DFT results

clean monoclinic HfO2(-111) surface, surface Hf atom (bonded to 6 O, and to N of the adsorbate; 1.3 Å below the adsorbate-free surface's top heavy atom; one of 3 alike) beside the adsorbed product of the step ZrCp(NMe2)3 → Zr(C5H5)(NMe2)2* + NMe2*, 0.76 nm⁻² coverage / HSE06 ΔSCF on r2SCAN+rVV10 geometries (remark: its lab check passed, but had no case like this; the product may have lower forms; less sure for a transition metal in a compound) / Hf 4f7/2 relative binding energy (substrate line set to zero): 0.00 eV